compound, symmetry, functional, net magnetic moment μ [μB/atom]
rhombohedral InSiS3, R-3, r²SCAN, 0.00
MnZrO3, R3c, r2SCAN+U, 0.00
orthorhombic Cr3C2, Pnma, r²SCAN, 0.00
TaSiAs, P4/nmm, r²SCAN, 0.00